Calculated properties

At the DFT-PBEsol level, the (110) surface of InGaBi2 in C2/m (12.8 Å film) shows a mean NN distance of 2.849 angstrom, a film thickness (nucleus to nucleus) of 10.86 angstrom and a shortest nearest-neighbor distance of 2.776 angstrom. According to PET-OMat-S (machine-learned potential), GaSnBi in I4mm has a bulk modulus of 46 GPa.